{"compound": "Ni5Al3", "space_group": "Cmmm", "system": "randomly distributed Al vacancies, 6.2 defects per 100 total sites or 17% of Al sites, initial moments parallel, no phonons, isotropic average, spin-up and spin-down conductivities summed", "method": "LDA + Kubo-Greenwood on PBEsol geometries", "remark": "spin mixing could raise it", "residual electrical resistivity [uOhm cm]": 73.9, "specific residual resistivity of the defects ρ0/c [μΩ cm per % of sites]": 12}
{"compound": "Ir", "space_group": "Fm-3m", "system": "random distribution of In on the Ir sublattice, N_defects/N_sites = 2.9/100, static ions, directional average", "method": "PBEsol + Kubo-Greenwood", "residual electrical resistivity [uOhm cm]": 12.1, "specific residual resistivity of the defects ρ0/c [μΩ cm per % of sites]": 4.2}
{"compound": "Rh", "space_group": "Fm-3m", "system": "randomly placed V atoms on Rh sites, 2.9 per 100 lattice sites, atoms at rest, averaged over directions", "method": "LDA + Kubo-Greenwood on PBEsol geometries", "residual electrical resistivity [uOhm cm]": 6.9, "specific residual resistivity of the defects ρ0/c [μΩ cm per % of sites]": 2.4}
{"compound": "Al3Sc", "space_group": "Pm-3m", "system": "random distribution of Mg on the Al sublattice, 16% of Al sites, equivalent to 12.0 per 100 total lattice sites, no thermal vibrations, isotropic average", "method": "r²SCAN + Kubo-Greenwood on PBEsol geometries", "residual electrical resistivity [uOhm cm]": 21.8, "specific residual resistivity of the defects ρ0/c [μΩ cm per % of sites]": 1.8}
{"compound": "Al", "space_group": "Fm-3m", "system": "random distribution of Nb on the Al sublattice, N_defects/N_sites = 2.9/100, static ions, directional average", "method": "LDA + Kubo-Greenwood on PBEsol geometries", "residual electrical resistivity [uOhm cm]": 18.4, "specific residual resistivity of the defects ρ0/c [μΩ cm per % of sites]": 6.4}
{"compound": "TiSi", "space_group": "Pnma", "system": "antisite disorder, long-range order parameter 0.50, where 1 is ordered and 0 random, begun with parallel moments, atoms at rest, averaged over directions, two spin channels in parallel", "method": "LDA + Kubo-Greenwood on PBEsol geometries", "remark": "not checked against measurements; spin mixing could raise it; the lattice partly rebuilt itself on relaxing; a cell changed shape, which a film might not allow; relaxed without spin", "residual electrical resistivity [uOhm cm]": 186}
{"compound": "Cu", "space_group": "Fm-3m", "system": "randomly placed S atoms on Cu sites, 5.8 per 100 lattice sites, atoms at rest, averaged over directions", "method": "PBEsol + Kubo-Greenwood", "residual electrical resistivity [uOhm cm]": 50.7, "specific residual resistivity of the defects ρ0/c [μΩ cm per % of sites]": 8.8}
{"compound": "NiAl", "space_group": "Pm-3m", "system": "randomly placed Cu atoms on Ni sites, 6.1 per 100 lattice sites, or 12% of the Ni sites, atoms at rest, averaged over directions", "method": "r²SCAN + Kubo-Greenwood on PBEsol geometries", "residual electrical resistivity [uOhm cm]": 4.1, "specific residual resistivity of the defects ρ0/c [μΩ cm per % of sites]": 0.67}